Simulation summary

Hf3ZrO8 (space group P-1), P-1 order with 46% unlike pairs
functional: r²SCAN
remark: doubtful: it includes the strain energy of another functional's geometry
E_rel (reference: P1 ordering, 50% unlike pairs): 0.054 meV/atom

InGa₃Al₂P₂As₄ (space group P1), ordering with P1 symmetry, 36% of pairs unlike
functional: PBEsol
E_rel (reference: P1 ordering, 50% unlike pairs): 1.632 meV/atom